Computed values

crystal  space group  system  theory  result
magnesium monosulfide  -  (001)-oriented film, about 10 Å thick, with tin in place of the outermost magnesium  GGA-PBEsol  ⟨d_NN⟩ 2.579 Å; thickness between the outermost atoms 8.967 Å; shortest interatomic distance between a substituted site and the remainder of the film 2.700 Å
Fe3Ge  Pm-3m  (111) surface, 6.2 Å film  GGA-PBEsol  ⟨d_NN⟩ 2.500 Å; slab thickness d between the centres of the outermost atoms 4.532 Å; smallest interatomic separation 2.487 Å
In3P2As  I-4m2  (100) surface, 4.3 Å film  GGA-PBE  ⟨d_NN⟩ 2.532 Å; slab thickness d between the centres of the outermost atoms 3.438 Å; smallest interatomic separation 2.505 Å
Hf3Zr2N5  Immm  (010) surface, 6.8 Å film  r²SCAN  ⟨d_NN⟩ 2.203 Å; slab thickness d between the centres of the outermost atoms 4.775 Å; smallest interatomic separation 2.126 Å
MoPtNi  Imm2, No. 44  (100) slab, t_film = 4.0 Å  GGA-PBEsol  ⟨d_NN⟩ 2.453 Å; slab thickness d between the centres of the outermost atoms 2.711 Å; smallest interatomic separation 2.220 Å
Co2SbAsS2  P21, No. 4  (001) slab, t_film = 5.7 Å  GGA-PBE  ⟨d_NN⟩ 2.255 Å; slab thickness d between the centres of the outermost atoms 4.228 Å; smallest interatomic separation 2.164 Å
niobium diphosphide  C2/m, No. 12  (100) slab, t_film = 11.6 Å  GGA-PBEsol  ⟨d_NN⟩ 2.404 Å; slab thickness d between the centres of the outermost atoms 10.04 Å; smallest interatomic separation 2.190 Å
germanium(II) telluride  -  (100)-oriented film, about 12 Å thick, with tin in place of the outermost germanium  GGA-PBEsol  ⟨d_NN⟩ 2.890 Å; thickness between the outermost atoms 9.044 Å; shortest interatomic distance between a substituted site and the remainder of the film 2.920 Å
NbRuCoAl  P4mm, No. 99  (110) slab, t_film = 6.5 Å  GGA-PBEsol  ⟨d_NN⟩ 2.514 Å; slab thickness d between the centres of the outermost atoms 4.468 Å; smallest interatomic separation 2.398 Å
ordered Ge0.5Si0.5O2  P21, No. 4  (100) slab, t_film = 8.8 Å  GGA-PBE  ⟨d_NN⟩ 1.655 Å; slab thickness d between the centres of the outermost atoms 6.469 Å; smallest interatomic separation 1.609 Å
hexagonal lanthanum trichloride  -  (0001) slab, t_film = 4.4 Å  r²SCAN  ⟨d_NN⟩ 2.804 Å; slab thickness d between the centres of the outermost atoms 3.069 Å; smallest interatomic separation 2.804 Å
ZrCuSi2  P4/nmm, No. 129  (100) slab, t_film = 5.5 Å  GGA-PBEsol  ⟨d_NN⟩ 2.476 Å; slab thickness d between the centres of the outermost atoms 3.722 Å; smallest interatomic separation 2.314 Å
Ge3Si2C  P3m1, No. 156  (11-20) slab, t_film = 3.7 Å  GGA-PBEsol  ⟨d_NN⟩ 2.092 Å; slab thickness d between the centres of the outermost atoms 2.852 Å; smallest interatomic separation 1.811 Å
Nb2W2Mo  C2/m  (100) surface, 13.2 Å film  GGA-PBE  ⟨d_NN⟩ 2.661 Å; slab thickness d between the centres of the outermost atoms 11.42 Å; smallest interatomic separation 2.541 Å
Re3Te2Se2Br  P-1, No. 2  2D sheet, number of layers: 1  PBE+D3(BJ)  ⟨d_NN⟩ 2.570 Å; thickness between the outermost atoms 8.304 Å; unit-cell parameter a 6.664 Å; unit-cell parameter b 6.826 Å
β-mercury(II) sulfide  F-43m, No. 216  (110) slab, t_film = 6.2 Å  GGA-PBEsol  ⟨d_NN⟩ 2.490 Å; slab thickness d between the centres of the outermost atoms 4.458 Å; smallest interatomic separation 2.464 Å
MoTe4Br  P-1  sheet, 1 layer  r2SCAN+rVV10  ⟨d_NN⟩ 2.758 Å; thickness between the outermost atoms 4.584 Å; unit-cell parameter a 6.833 Å; unit-cell parameter b 15.90 Å
monoclinic InSe  C2/m  sheet, 1 layer  PBE+D3(BJ)  ⟨d_NN⟩ 2.672 Å; thickness between the outermost atoms 3.425 Å; unit-cell parameter a 4.049 Å; unit-cell parameter b 11.13 Å
ordered NiGe0.5Si0.5  Pmc21, No. 26  (010) slab, t_film = 11.2 Å  GGA-PBEsol  ⟨d_NN⟩ 2.283 Å; slab thickness d between the centres of the outermost atoms 9.807 Å; smallest interatomic separation 2.218 Å
B2 GaCo  Pm-3m, No. 221  (110) slab, t_film = 12.2 Å  GGA-PBE  ⟨d_NN⟩ 2.457 Å; slab thickness d between the centres of the outermost atoms 10.59 Å; smallest interatomic separation 2.406 Å
SbGaSe2Te  R3m, No. 160  2D sheet, 2 monolayers  PBE+D3(BJ)  ⟨d_NN⟩ 2.763 Å; thickness between the outermost atoms 16.09 Å; average interlayer distance d 9.467 Å
GeSb2S2Te2  R3m, No. 160  2D sheet, 2 monolayers  rev-vdW-DF2  ⟨d_NN⟩ 2.833 Å; thickness between the outermost atoms 23.26 Å; average interlayer distance d 13.13 Å
SrPtSi  P213, No. 198  (001) slab, t_film = 13.1 Å  GGA-PBE  ⟨d_NN⟩ 2.601 Å; slab thickness d between the centres of the outermost atoms 11.67 Å; smallest interatomic separation 2.299 Å
ordered Hg0.5Zn0.5Te  R3m, No. 160  (11-20) slab, t_film = 4.4 Å  GGA-PBEsol  ⟨d_NN⟩ 2.610 Å; slab thickness d between the centres of the outermost atoms 2.929 Å; smallest interatomic separation 2.555 Å